Compound; Case; Theory; Remark; Result
HfO₂(001) (monoclinic, hydroxylated, bridging OH at 7.6 nm⁻²); "surface O atom (bonded to 2 Hf, and to C of the adsorbate; 0.1 Å below the adsorbate-free surface's top heavy atom) beside reacted hexafluorobutadiene (turned into C4HF6 (with H from the slab, on Hf and O)), adsorbed at a surface density of 0.95 × 10¹⁴ per cm²"; r²SCAN ΔSCF on r²SCAN+rVV10 geometries; "its lab check passed, but had no case like this; other products may be lower"; "O 1s binding energy (referenced to the vacuum level of the adsorbate-free surface, calibrated to one measured line) 537.89 eV; ΔBE(O 1s) vs. the substrate peak 2.59 eV; ΔBE_initial(O 1s) vs. substrate peak 1.55 eV; ΔBE_final(O 1s) vs. substrate peak 1.04 eV"
ZrO₂(1̄11) (monoclinic, hydroxylated, bridging OH at 4.5 nm⁻²); "surface O atom (bonded to 3 Zr, and to Ta of the adsorbate; 0.8 Å below the adsorbate-free surface's top heavy atom) beside the adsorbed product of the step O-H* + TaCl5 → O-TaCl4* + HCl, adsorbed at a surface density of 0.75 × 10¹⁴ per cm²"; r²SCAN ΔSCF on r²SCAN+rVV10 geometries; "its lab check passed, but had no case like this; the product may have lower forms"; "O 1s binding energy (referenced to the vacuum level of the adsorbate-free surface, calibrated to one measured line) 535.03 eV; ΔBE(O 1s) vs. the substrate peak 0.37 eV; ΔBE_initial(O 1s) vs. substrate peak 0.49 eV; ΔBE_final(O 1s) vs. substrate peak -0.12 eV"
pristine rutile TiO₂(110); "O atom (in ClMoO2; bonded to Mo) of reacted MoO2Cl2 (split into ClMoO2 (on O and Ti) and Cl (on Ti)), adsorbed at a surface density of 0.87 × 10¹⁴ per cm²"; PBEsol ΔSCF on r²SCAN+rVV10 geometries; "its lab check passed, but had no case like this; other products may be lower"; "O 1s binding energy (referenced to the vacuum level of the adsorbate-free surface, calibrated to one measured line) 537.10 eV; ΔBE(O 1s) vs. the substrate peak 0.98 eV"
low-cristobalite SiO₂ (101) facet terminated by single silanols at 4.9/nm²; "O atom (in a molecule with no bond to the surface; bonded to C and Si; accepting an H bond from O; one of 3 alike) of intact adsorbed Si(nPr)(OMe)3, adsorbed at a surface density of 0.61 × 10¹⁴ per cm²"; HSE06 ΔSCF on r²SCAN+rVV10 geometries; its lab check passed, but had no case like this; "O 1s binding energy (referenced to the vacuum level of the adsorbate-free surface, calibrated to one measured line) 538.52 eV; ΔBE(O 1s) vs. the substrate peak 0.57 eV"
chlorinated α-phase Al₂O₃(0001) bearing 5.1 terminal chlorine (Cl) and 5.1 bridging OH groups per nm²; "surface O atom (bonded to 3 Al, and to Hf of the adsorbate; 2.4 Å below the adsorbate-free surface's top heavy atom) beside the adsorbed product of the step O-H* + Hf(NEtMe)4 → O-Hf(NEtMe)3* + HNEtMe, adsorbed at a surface density of 0.73 × 10¹⁴ per cm²"; PBEsol ΔSCF on r²SCAN+rVV10 geometries; "its lab check passed, but had no case like this; the product may have lower forms"; "O 1s binding energy (referenced to the vacuum level of the adsorbate-free surface, calibrated to one measured line) 537.72 eV; ΔBE(O 1s) vs. the substrate peak -0.32 eV"
bare (010) β-Ga₂O₃; "surface O atom (bonded to 2 Ga, and to Ti of the adsorbate; 0.1 Å above the adsorbate-free surface's top heavy atom) beside the adsorbed product of the step TiCl4 → TiCl3* + Cl*, adsorbed at a surface density of 0.73 × 10¹⁴ per cm²"; PBEsol ΔSCF on r²SCAN+rVV10 geometries; "its lab check passed, but had no case like this; the surface is metastable, as it has a lower form; the product may have lower forms"; "O 1s binding energy (referenced to the vacuum level of the adsorbate-free surface, calibrated to one measured line) 537.24 eV; ΔBE(O 1s) vs. the substrate peak 0.81 eV"
hydroxylated wurtzite ZnO(101̄0) with 3.0 terminal OH, 3.0 bridging OH and 3.0 H₂O per nm²; "surface O atom (bonded to H and 3 Zn; donating an H bond to O; 1.6 Å below the adsorbate-free surface's top heavy atom) beside reacted EtSH (split into C2H5S (on Zn) and H2O (with OH from the slab, with no bond to the surface)), adsorbed at a surface density of 0.75 × 10¹⁴ per cm²"; r²SCAN ΔSCF on r²SCAN+rVV10 geometries; "its lab check passed, but had no case like this; other products may be lower"; "O 1s binding energy (referenced to the vacuum level of the adsorbate-free surface, calibrated to one measured line) 536.53 eV; ΔBE(O 1s) vs. the substrate peak 1.58 eV; ΔBE_initial(O 1s) vs. substrate peak 0.83 eV; ΔBE_final(O 1s) vs. substrate peak 0.75 eV"
amorphous InGaZnO4 with 6.9 OH per nm²; "O atom (in Cl2HOSi; bonded to H and Si; donating an H bond to O) of the adsorbed product of the step O-SiCl3* + H2O → O-SiCl2(OH)* + HCl (earlier: SiCl4 binds at O-H and loses Cl as HCl), coverage 0.86 per nm²"; HSE06 ΔSCF on r²SCAN+rVV10 geometries; "its lab check passed, but had no case like this; one small patch, and a learned potential made the glass; the surface is metastable, as it has a lower form; the product may have lower forms"; "O 1s binding energy (referenced to the vacuum level of the adsorbate-free surface, calibrated to one measured line) 536.87 eV; ΔBE(O 1s) vs. the substrate peak 2.33 eV"
bixbyite In₂O₃ exposing an adsorbate-free (111) plane; "surface O atom (bonded to O and 2 In; 0.2 Å below the adsorbate-free surface's top heavy atom) beside reacted F2 (split into 2 × F (on In)), adsorbed at a surface density of 0.56 × 10¹⁴ per cm²"; HSE06 ΔSCF on r²SCAN+rVV10 geometries; "its lab check passed, but had no case like this; other products may be lower; less sure, as electrons probably drifted into a level that the hole pulls down"; "O 1s binding energy (referenced to the vacuum level of the adsorbate-free surface, calibrated to one measured line) 537.17 eV; ΔBE(O 1s) vs. the substrate peak 2.27 eV"